First-principles data

| compound | space group | system | theory | quadrupole coupling eQVzz/h of ⁶⁷Zn [MHz] | field-gradient asymmetry η | net spin on the atom (in its Voronoi cell) [electrons] | net s spin on the atom (in its PAW sphere) [electrons] | net p spin on the atom (in its PAW sphere) [electrons] | net d spin on the atom (in its PAW sphere) [electrons] |
|---|---|---|---|---|---|---|---|---|---|
| wurtzite zinc(II) oxide | No. 186 | manganese on the zinc site (Mn_{Zn}), charge +1, spin 2, about Cs symmetry, nucleus: Zn with 4 O at 1.95 to 2.00 Å, 3.32 Å from the atom with the most spin, mean of 2 alike | HSE06 hybrid DFT | 11.1 | 0.31 | 0.007 | 0.002 | 0.003 | 0.002 |